Calculated properties

According to r2SCAN+rVV10, the polar Pca2₁ phase of ZrO$_2$ with 6.25 cat.% Er and compensating vacancies on 1.56% of O sites ((111) film at -2% biaxial strain, one quasi-random Zr30Er2O63 cell, uniform polarization reversal through the tetragonal structure) (remark: 4f levels left out) has a transition-state cell volume normalised by the number of cation sites of 33.66 Å³ and a calculated E$_g$ (at the transition state) of 4.05 eV.

At the HSE06 level, the Zr$_{Si}$–B$_{Si}$ pair in alpha-quartz silica (charge 0, spin 1/2, about C1 symmetry, nucleus: Zr with 5 O at 1.91 to 2.84 Å, part of the defect, 2.06 Å from the atom with the most spin) (remark: the isotropic part lacks core polarization) shows a Zr-91 spin-dipolar hyperfine constant A$_{dip}$ (A∥ = A$_{iso}$ + 2A_dip) of -5.16 MHz.

According to PBE0-D3(BJ)//ωB97X-D3(BJ), the gas-phase silylation Hf(N(CH3)2)3Cp + SiH4 → Hf(N(CH3)2)2(SiH3)Cp + HN(CH3)2 (remark: not checked against measurements) has an enthalpy of reaction at 298 K of 60.5 kJ/mol.

At the r2SCAN with half a core hole level, an O atom (neighbours In at 2.05 Å (which has 5 O), In at 2.08 Å (6 O), In at 2.12 Å (6 O); 3.73 Å from the defect) at an O vacancy (charge 0; the missing O was bonded to 2 In and 1 Ga; nearest metals Ga at 1.1 Å, In at 2.0 Å, In at 3.0 Å, Zn at 3.2 Å and In at 3.6 Å) in amorphous InGaZnO$_4$ quenched at 270 K/ps (1 eV broadening, energy scale calibrated to ZnO's measured peak) (remark: such values missed their lab check; a learned potential made the glass; includes a lasting rearrangement of the glass) shows an E$_{onset}$ (O K-edge, σ = 0.25 Mb) of 530.90 eV, an O K-edge XAS intensity-weighted average energy (IWAE, 528–548 eV) of 538.53 eV, an energy position of peak 1 of 3 in the O K-edge X-ray absorption near-edge structure of 532.7 eV, an energy of the 2nd of 3 peaks in the O K-edge XANES of 538.2 eV and a position of the 3rd of 3 oxygen K-edge X-ray absorption peaks of 539.9 eV.

According to rev-vdW-DF2, the band of the antisymmetric C-H stretch of CH3 bonded to Zn (2 modes per cell) at the reacting site after the step Zn(CH3)2(g) + H* → ZnCH3* + CH4(g) (at a surface P atom; with one H on each dimer) on H-covered In0.5Ga0.5P(001)-2×2 (1.3 nm² cell) (remark: the product may have lower forms) has an intensity-weighted mean harmonic frequency of 3036 1/cm.

According to RPBE, a Ti monomer on Mg(0001) (remark: the same calculation in r2SCAN+rVV10 missed its lab check on barriers) has a lowest-barrier direction's hop activation energy of 0.046 eV.

According to r2SCAN on HSE06 geometries, the Si$_{Hf}$–Mg$_{Hf}$ pair in ferroelectric orthorhombic hafnium oxide (charge -3, spin 1/2, about C1 symmetry, nucleus: O with 1 Si at 1.68 Å and 2 Hf at 2.17 to 2.21 Å, 1.68 Å from the atom with the most spin) (remark: the electron may be partly the host's own; in a test radical the isotropic part was over 25% off the all-electron value) has a Fermi contact hyperfine coupling a$_{iso}$ of ¹⁷O of -71.2 MHz and a ¹⁷O anisotropic HFCC A$_{aniso}$ (A∥ = A$_{iso}$ + 2A_aniso) of -10.8 MHz.

According to harmonic transition-state theory on RPBE//rev-vdW-DF2, decomposition of Si$_2$H$_6$* to SiH$_3$SiH$_2$* + H* on Ru/Si-terminated RuSi(110) in the CsCl structure type, preloaded with 14.4 Si/nm² (0.97 nm² cell) (remark: the surface itself rearranges) has a log10(k$_{rev}$/s⁻¹) at 300 °C, per site at unit coverages of 2.0.

According to RPBE//rev-vdW-DF2, the elementary step CH$_3$CH(CH$_3$)OH* → CH$_3$CH(CH$_3$)O* + H* on C$_2$H$_5$-covered Ru(0001) with 4.9 preadsorbed C$_2$H$_5$ per nm² (1.02 nm² cell) (remark: the layer has a lower arrangement that the search missed; the search may have missed a lower arrangement of the layer; any barrier to entering the layer is left out) has an apparent activation energy relative to the gas-phase reactant of 1.52 eV.

According to HSE06, S on P's site next to a vacancy of Ga in zinc-blende GaP in F-43m (in its lowest form at each charge) (remark: not checked against measurements) has a charge-state transition level (-1/-2) referenced to the VBM of 0.85 eV, a dε(-1/-2)/dP, referenced to the VBM of -13 meV/GPa and a d[E$_C$ − ε(-1/-2)]/dP of -7 meV/GPa.

At the HSE06 level, the H$_{i}$–Mg$_{Si}$ pair in β-silicon nitride (net spin 1 μB at charge -2 and 0 μB at charge -3) (remark: one charge is never the lowest (negative U); it has rearranged away from the named sites; the pair isn't bound at some charges) shows a ΔQ in the one-dimensional configuration coordinate diagram (-2/-3) of 3.03 amu^½ Å and a largest atomic displacement between the -2 and -3 charge states of 0.74 Å.

According to RPBE on r2SCAN geometries, Fe migration by the vacancy mechanism in NbN in P-6m2 (on N's site, paired with a vacancy of N, rich limits set by the pure elements or spontaneous vacancies, ignoring other compounds) (remark: the same calculation in r2SCAN missed its lab check; diffusion in real samples may be far faster) has a Q with thermal equilibrium vacancies (Nb-rich limit) of 2.98 eV and a Q with thermal equilibrium vacancies (N-rich limit) of 4.89 eV.

At the HSE06 level, the S$_{P}$–Be$_{In}$ pair in indium phosphide (in its lowest form at each charge) shows a ΔE$_f$ (q = 0) at a hydrostatic volume change ΔV/V$_0$ = -1.5% of -160 meV, a ΔE$_f$ (q = 0) at a hydrostatic volume change ΔV/V$_0$ = +1.5% of 150 meV, a formation energy shift for q = 0 under -2% in-plane biaxial strain on (001), energetically preferred orientation of -201 meV, a formation energy shift for q = 0 under +2% in-plane biaxial strain on (001), energetically preferred orientation of 182 meV, a ΔE$_{form}$ (-1% strain, uniaxial stress ∥ [110], q = 0, most stable orientation) of -52 meV and a ΔE$_{form}$ (+1% strain, uniaxial stress ∥ [110], q = 0, most stable orientation) of 42 meV.

According to HSE06, Tc$_{Sn}$ in tetragonal rutile tin dioxide (charge 0, spin 3/2, about D2h symmetry, nucleus: O with 1 Tc at 2.03 Å and 2 Sn at 2.07 Å, 2.03 Å from the atom with the most spin, mean of 2 alike) has a principal component of A(¹⁷O) with the smallest absolute value of 2.13 MHz, an intermediate-magnitude principal value of the ¹⁷O hyperfine tensor of -3.62 MHz, a largest-magnitude principal value of the ¹⁷O hyperfine tensor of 4.97 MHz and a core contribution to the ¹⁷O Fermi contact term of 1.84 MHz.

At the r2SCAN+rVV10 level, a single Y adatom on bare AlN(10-10) shows a nearest-neighbor N distance at the saddle point of the minimum-barrier hop of 2.04 Å, a height h at the TS of the most favorable hop, above the top atom of the clean surface of 1.94 Å, a Bader charge at the transition state for the most favourable hop of 1.19 e and an unsigned Hirshfeld spin moment of the adatom in the transition state for the easiest hop of 0.08 μB.

At the transition-state theory on r2SCAN+rVV10 level, the etch step *Ga + *AsH2 + HBr(g) → *Ga-Br + AsH3(g) (HBr turning AsH2 into AsH3, with its Br going to Ga; once the site has reacted with 2 HBr) on unpassivated In$_{0.5}$Ga$_{0.5}$As(110) surface (1.46 nm² cell) (remark: not checked against measurements; a lower path may exist; the alloy is an ordered stand-in) shows a log10 of the forward rate per vacant site (s⁻¹) from the gas at a reactant partial pressure of 1 Torr and 25 °C of 4.0, a log10 of the forward rate per vacant site (s⁻¹) from the gas at a reactant partial pressure of 1 Torr and 250 °C of 3.4, a log10 of the forward rate per vacant site (s⁻¹) from the gas at a reactant partial pressure of 1 Torr and 600 °C of 3.2, a common logarithm of the barrier-crossing rate coefficient in s⁻¹ from the beginning of the reaction path at 25 °C of 1.1, a common logarithm of the barrier-crossing rate coefficient in s⁻¹ from the beginning of the reaction path at 250 °C of 6.3 and a common logarithm of the barrier-crossing rate coefficient in s⁻¹ from the beginning of the reaction path at 600 °C of 9.1.